With linear response in PBEsol, we obtain for Ir2 Na1 Si2 [I4/mmm] an electron-phonon coupling constant λ of 0.44.
With G₀W₀@r2SCAN (with r2SCAN's spin-orbit coupling added), we obtain for Se4 Si1 W1 [Pca2_1] a computed smallest direct gap from G0W0 with spin-orbit coupling of 1.78 eV and a computed difference between the direct and fundamental band gaps (G0W0+SOC) of 0.00 eV.
With r2SCAN, we obtain for NaSrBiF6 [P-3] a computed minimum direct band gap of 6.27 eV.
Calculations on FeRhIr4 [P4/mmm] with r2SCAN yield a √⟨v_F²⟩ of 4.45 10⁵ m/s.
Calculations on K4 O2 S1 Zn1 [Cmmm] (temperature: 300) with Boltzmann equation in PET-MAD (on a structure that the potential relaxed and DFT didn't) yield a Λ50 at 300 K (phonon BTE, MLIP) of 5.9 nm.
Calculations on CsIBr2 (cesium dibromoiodide) [R-3m] with DD-r2SCANH with spin-orbit coupling yield a computed Eg of 3.64 eV.
With r2SCAN, we obtain for Zr2TcAl [P4/mmm] a phonon-limited resistivity at 300 K along the most conductive direction (r2SCAN) of 22.13 μΩ-cm.
With r2SCAN, we obtain for KAsP2O8 [P-3] a computed EP at the smallest direct gap of 0.04 eV.
With r2SCAN, we obtain for Li2MgH4 [Fd-3m] a computed Eg of 4.48 eV.
With isotropic Eliashberg theory in PBEsol, we obtain for NiAs-type scandium monotelluride an isotropic Migdal–Eliashberg critical temperature of 0.1 K.
With r2SCAN+rVV10, for the best-conducting or the mean polarisation, we obtain for Au1 Ga1 Sn1 [P2_13] a lowest plasmon energy ħω_p (highest-conductivity or averaged polarization) of 12.16 eV.
Calculations on LaI3 (lanthanum iodide) [Cmcm] with r2SCAN+rVV10 yield an average electron effective mass of 1.44 m0.